Computed values

| crystal | symmetry | case | theory | result |
|---|---|---|---|---|
| β-CuPd | - | +2% biaxial strain in the (001) plane | AM05 | lowest optical-branch frequency at the BZ center (negative for an imaginary mode) 210.4 1/cm |
| TiWAl | P-6m2 | at 5 GPa | r²SCAN | Fermi-level density of states 0.394 states/eV per atom; avg. Fermi velocity vF 5.465 10⁵ m/s |